HSEsol run on BiHgBaNa (F4̄3m, no. 216) finished: computed smallest direct gap = 1.043 eV
PBEsol run on SnCdNaK (F4̄3m, no. 216) finished: density of states within about 0.2 eV of the Fermi level = 0.135 states/eV per atom, shear modulus (Hill average) = 13.05 GPa, Young's modulus (Hill average) = 33.33 GPa, elastic constant C11 = 42.78 GPa, elastic constant C12 = 15.94 GPa, elastic constant C44 = 12.81 GPa
LDA run on scandium disilicide (P6/mmm, no. 191) finished: density of states within about 0.2 eV of the Fermi level = 0.589 states/eV per atom, mean Fermi velocity = 6.014 10⁵ m/s
r2SCAN run on NbLu₂LiO₆ (R3, no. 146) (remark: doubtful) finished: hole mass (harmonic mean over directions) = 2.221 m_e
PBEsol run on CoPtO₂ (R3̄m, no. 166) finished: density of states within about 0.2 eV of the Fermi level = 0.176 states/eV per atom, mean Fermi velocity = 6.277 10⁵ m/s, Drude plasma energy (mean over directions) = 4.610 eV, Drude plasma energy (in the basal plane) = 5.645 eV, resistivity times mean free path, ρλ (mean over directions) = 20.86 10⁻¹⁶ Ω m², resistivity times mean free path, ρλ (in the basal plane) = 13.91 10⁻¹⁶ Ω m²
optB88-vdW run on ZrSn₂F₈ (C2/m, no. 12), -2.4% biaxial strain in the (001) plane finished: computed smallest direct gap = 3.922 eV
PBEsol run on SnMg₂GeN₄ (Pmn2₁, no. 31), -1% uniaxial strain along [100] finished: energy relative to the unstrained cell = 0.940 meV/atom, uniaxial stress, positive in tension = -2.369 GPa
PET-MAD-S 1.6 (machine-learned potential) run on Zr6WPt (I4/mmm) finished: volume = 21.0 Å³ per atom
TM run on Rb2HfBr6 (I4/m) (remark: doubtful) finished: volume = 32.5 Å³ per atom
MACE-MPA-0 (machine-learned potential) run on CaNi2B2 (C2/c) finished: shear modulus (Hill average) = 53.17 GPa, Young's modulus (Hill average) = 138.6 GPa, Poisson's ratio (Hill average) = 0.303, longitudinal speed of sound in a polycrystal = 6.224 km/s, transverse speed of sound in a polycrystal = 3.309 km/s, elastic Debye temperature = 477.6 K
LDA run on Al₃CoSc₃Ge₂ (P6̄2m, no. 189) finished: volume = 15.9 Å³ per atom
PET-OMAD-S (machine-learned potential) run on Sn₃Sb₂Se₆ (P3̄1m, no. 162) finished: bulk modulus = 42 GPa
LDA run on rocksalt silver monochloride, -0.8% uniaxial strain along [111] finished: computed band gap = 0.61 eV [measured: unstrained AgCl (face-centred cubic, Fm-3m): band gap 3.3 eV]
PBEsol run on Au₂ZnSiS₄ (Pmn2₁, no. 31) finished: formation energy = -0.37 eV per atom
r2SCAN run on Be₃HgS₂Se₂ (Pmm2, no. 25), +1.6% biaxial strain in the (001) plane finished: volume = 18.6 Å³ per atom
OFR2 run on Cd₂InZnSr (C2, no. 5) finished: density of states within about 0.4 eV of the Fermi level = 0.459 states/eV per atom